A thin film exposing the (100) face of WPt2Ni (about 10 Å thick ({110} on the underlying tetragonal axes), with Mn for the outermost Ni) was studied in DFT-PBEsol, where its work function equals 5.11 eV. Within DFT-HSE06, the (10-10) surface of hexagonal BaY3Ru (P6_3/mmc) (20.2 Å film) is found to have a work function of 2.67 eV.